compound	space group	functional	distance to the next valence band [eV]
triclinic C11H11F3N2O4S	P-1	r2SCAN+rVV10	0.01